Calculated properties

According to PBEsol ΔSCF on r2SCAN+rVV10 geometries, a C atom (in C5H7NiO2; bonded to O and 2 C; one of 2 alike) of the adsorbed product of the step Si-H* + Ni(acac)2 → Si-Ni(acac)* + Hacac on 2×1-reconstructed Si(100) slab with both atoms of every dimer singly H-terminated (areal coverage of 0.85 per square nanometer) (remark: its lab check passed, but had no case like this; the product may have lower forms; less sure, as electrons probably drifted into a level that the hole pulls down) has a C 1s BE (vs. E_vac of the adsorbate-free surface, one-point calibration to experiment) of 290.70 eV. According to HSE06 ΔSCF on r2SCAN+rVV10 geometries, a C atom (bonded to 2 H and 2 F) of intact adsorbed CH2F2 on non-crystalline HfO2 carrying 6.7 OH per nm² of surface (areal coverage of 0.84 per square nanometer) (remark: its lab check passed, but had no case like this; one small patch, and a learned potential made the glass; less sure, as electrons probably drifted into a level that the hole pulls down) has a C 1s BE (vs. E_vac of the adsorbate-free surface, one-point calibration to experiment) of 295.07 eV. At the PBEsol ΔSCF on r2SCAN+rVV10 geometries level, a C atom (in a molecule with no bond to the surface; bonded to 3 H and C; one of 8 alike) of intact adsorbed Hf(NEt2)4 on hydroxylated α-Al2O3(0001), with 15.3 bridging OH per nm² (coverage 0.73 per nm²) (remark: its lab check passed, but had no case like this) shows a C 1s BE (vs. E_vac of the adsorbate-free surface, one-point calibration to experiment) of 289.18 eV. At the PBEsol ΔSCF on r2SCAN+rVV10 geometries level, a C atom (in C12H28HfO4; bonded to H, O and 2 C; one of 4 alike) of reacted Hf(OiPr)4 (split into C9H21HfO3 (on O) and C3H7O (on Si)) on SiO2 (amorphous, Si-CH3 coverage 4.1 nm⁻²) (areal coverage of 0.34 per square nanometer) (remark: its lab check passed, but had no case like this; one small patch, and a learned potential made the glass; other products may be lower) shows a C 1s BE (vs. E_vac of the adsorbate-free surface, one-point calibration to experiment) of 291.40 eV.